Computed values

- Sn$_2$Co$_3$Pd$_3$ (R$\bar{3}$m): PET-OMat-S (machine-learned potential) average volume per atom 15.0 Å^3/atom
- indium mononitride: PET-MAD-S 1.6+D3(BJ) (machine-learned potential) compression modulus 143 GPa; vs measured: bulk modulus 139 GPa (wurtzite, from measured elastic constants)
- InGaBi2 (P4/mmm), +4.5% biaxial strain in the (001) plane: LDA N(E) within ~0.2 eV of E$_F$ 0.502 states/eV per atom, energy relative to the unstrained structure 19.51 meV/atom, avg. in-plane stress (+ = tension) 2.390 GPa
- Bi$_2$Sr$_2$O$_4$BrCl (Amm2): PBEsol effective mass of electrons 0.62 mₑ